Computed values

| formula | case | functional | remark | result |
|---|---|---|---|---|
| bare NiSi(010), in the setting Pnma, whose b is the shortest axis | surface Ni atom (bonded to 5 Si, and to Cl of the adsorbate; level with the adsorbate-free surface's top heavy atom) beside intact adsorbed MoCl5, coverage 0.89 per nm² | PBEsol ΔSCF on r2SCAN+rVV10 geometries | its lab check passed, but had no case like this; the thin slab distorts; the surface is metastable, as it has a lower form; partly dissociated, with a bond stretched by over 18%; its calibration, in a metal, may not carry over; at best metastable, as a reacted form is lower | binding energy of the Ni 2p3/2 photoemission line (zero at the Fermi level, calibrated using one measured line) 852.61 eV |
| clean NiAl(110) | surface Ni atom (bonded to 6 Al and 4 Ni, and to C of the adsorbate; 0.1 Å above the adsorbate-free surface's top heavy atom) beside intact adsorbed CF2, coverage 1.08 per nm² | PBEsol ΔSCF on r2SCAN+rVV10 geometries | its lab check passed, but had no case like this; at best metastable, as a reacted form is lower | binding energy of the Ni 2p3/2 photoemission line (zero at the Fermi level, calibrated using one measured line) 853.46 eV; Ni 2p3/2 relative binding energy (substrate line set to zero) 0.59 eV |